First-principles data

compound, space group, theory, volume [Å³ per atom]
In7Ge5, Pmm2, DFT (r2SCAN), 23